Computed values

We ran DFT-PBE on gamma′-Ni3Al (uniaxial strain ∥ [001]: +2.4%) and found that its magnetic moment per atom is 0.18 μB/atom. Measurements on unstrained Ni3Al (Pm-3m) find a saturation moment per atom of 0.0563 μB (magnetization measurement).
When Mn15Fe8B6 [Fm-3m] is calculated with DFT-PBE, the magnetic moment per atom is 0.66 μB/atom.
When MgCo2O4 [Fd-3m] is calculated with PBE+U, the magnetic moment per atom is 0.00 μB/atom.
When CdMnO2 [R-3m] ((0001) biaxial strain, ε = +1.2%) is calculated with DFT-PBE, the magnetic moment per atom is 1.24 μB/atom.